At the rev-vdW-DF2 level, the reaction CH3C(C)CHC(CH2)CH3* + O* → CH3C(C)CHC(CH)CH3* + OH* on the Ru(0001) surface (remark: not checked against measurements) shows a reaction energy at infinite separation of the adsorbed species of 0.22 eV.
At the optB88-vdW//rev-vdW-DF2 level, Mo(acac)3* → Mo(acac)2* + acac* on Mo(110) (acac: acetylacetonate) (remark: this method puts whole depositions too far uphill) shows a reaction energy at infinite separation of the adsorbed species of -0.97 eV.